First-principles data

SnGe2Si6C (space group Cm, monoclinic)
functional: GFN1-xTB (tight binding)
remark: doubtful: the gap is so narrow that the bands may be inverted
hole eff. mass (directional harmonic avg.): 0.256 m₀

CaCo2BP (space group I4mm, tetragonal)
functional: PET-OMat-S (machine-learned potential)
K0: 93 GPa